First-principles data

According to DFT-LDA, rhombohedral SrMgSe₂ in R3̄m, No. 166 has a directional harmonic mean hole mass ⟨1/m_h*⟩⁻¹ of 0.344 m_0.
At the r²SCAN level, rhombohedral YScCSe in R3m, No. 160 shows a directional harmonic mean hole mass ⟨1/m_h*⟩⁻¹ of 0.464 m_0.
At the r2SCAN+rVV10 level, rhombohedral NaLiMn₂Cl₆ in R3, No. 146 (remark: doubtful) shows a directional harmonic mean hole mass ⟨1/m_h*⟩⁻¹ of 3.283 m_0.
According to rev-vdW-DF2, W3Se3S2Te in Cm has a directional harmonic mean hole mass ⟨1/m_h*⟩⁻¹ of 0.876 m_0 and an energy relative to the composition-weighted average of W₃S₅Te and W₃Se₅Te in their Cm forms of 5.500 meV atom⁻¹.
At the r²SCAN level, orthorhombic CsPbIBr₂ in Pmn2₁, No. 31 (remark: doubtful) shows a directional harmonic mean hole mass ⟨1/m_h*⟩⁻¹ of 1.914 m_0.
At the TASK level, orthorhombic SrPbCa₂Zn₂S₆ in Amm2, No. 38 (remark: doubtful) shows a directional harmonic mean hole mass ⟨1/m_h*⟩⁻¹ of 1.452 m_0.
At the r²SCAN level, monoclinic Ba₂Bi₂O₂Te₃ in C2/m, No. 12 shows a directional harmonic mean hole mass ⟨1/m_h*⟩⁻¹ of 0.338 m_0.
According to TASK, CuNbO3 in R-3 (remark: doubtful) has a directional harmonic mean hole mass ⟨1/m_h*⟩⁻¹ of 4.873 m_0.
At the GGA-PBEsol level, monoclinic Sc₄Ga₂Ge₃O₁₅ in Cc, No. 9 (remark: doubtful) shows a directional harmonic mean hole mass ⟨1/m_h*⟩⁻¹ of 3.347 m_0.
At the DFT-LDA level, cubic OsGe in P2₁3, No. 198 shows a directional harmonic mean hole mass ⟨1/m_h*⟩⁻¹ of 0.921 m_0.
At the r2SCAN+D3(BJ) level, Fr2Se3 in Cmc21 shows a directional harmonic mean hole mass ⟨1/m_h*⟩⁻¹ of 2.313 m_0.
According to r²SCAN, triclinic Fe₄As₃PSe₄ in P1, No. 1 has a directional harmonic mean hole mass ⟨1/m_h*⟩⁻¹ of 1.696 m_0 and an energy relative to the composition-weighted average of FePSe and FeAsSe in their P21/c forms of 7.902 meV atom⁻¹.
At the r²SCAN level, monoclinic Be₃HgMgZnTe₆ in Cm, No. 8 shows a directional harmonic mean hole mass ⟨1/m_h*⟩⁻¹ of 0.459 m_0 and an energy relative to the composition-weighted average of Be₃HgZn₂Te₆ and Be₃HgMg₂Te₆ in their P3m1 forms of 3.478 meV atom⁻¹.
According to GGA-PBEsol, orthorhombic GaAl₃SbPAs₂ in Amm2, No. 38 has a directional harmonic mean hole mass ⟨1/m_h*⟩⁻¹ of 0.172 m_0, a G_Hill of 38.33 GPa, a Young's modulus (Voigt–Reuss–Hill average) of 97.02 GPa, a highest Γ-point phonon frequency of the simulation cell of 391.5 cm-1, an energy relative to the composition-weighted average of GaAl₃P₂As₂ and GaAl₃Sb₂As₂ in their Amm2 forms of 11.10 meV atom⁻¹ and a VRH Poisson's ratio of 0.266.
According to r2SCAN+D3(BJ)+SOC, monoclinic SrAsH in P2₁/m, No. 11 has a directional harmonic mean hole mass ⟨1/m_h*⟩⁻¹ of 0.279 m_0.
At the r²SCAN level, orthorhombic Cs₄Mg₂SnSi in Amm2, No. 38 shows a directional harmonic mean hole mass ⟨1/m_h*⟩⁻¹ of 0.939 m_0, a G_Hill of 5.25 GPa, a Young's modulus (Voigt–Reuss–Hill average) of 13.79 GPa, an energy relative to the composition-weighted average of Cs₂MgSi and Cs₂MgSn in their Cmcm forms of 0.181 meV atom⁻¹, a VRH Poisson's ratio of 0.313 and an aggregate compressional wave velocity V_P of 2.406 km s⁻¹.